Simulation summary

According to r²SCAN+rVV10, a (0001) slab of GaTe (gallium monotelluride) (P-3m1) has a γ_surf of 0.12 J m-2.
At the r²SCAN+rVV10 level, the (0001) Ir2CoSeS3 surface (R-3m) shows a γ_surf of 1.24 J m-2.
According to r²SCAN+rVV10, the (1 1 0) V3BiO9 surface (C2/m) has a γ_surf of 0.54 J m-2.
At the DFT-r2SCAN level, the (10-10) surface of VMoN2 (P-6m2) shows a γ_surf of 2.42 J m-2.